Calculated properties

orthorhombic Mg$_2$HfO$_4$ (Imma, #74) by GGA-PBEsol -> ΔH$_f$ -3.04 eV atom⁻¹
BaLa2Zn2 (Cmmm) by r²SCAN -> ΔH$_f$ -0.15 eV atom⁻¹
FeNi5Ga2 (I4/mmm) by PET-OMat-S (machine-learned potential) -> ΔH$_f$ -0.24 eV atom⁻¹
orthorhombic W$_2$Mo$_4$CoRu$_3$ (Amm2, #38) by r²SCAN -> ΔH$_f$ 0.12 eV atom⁻¹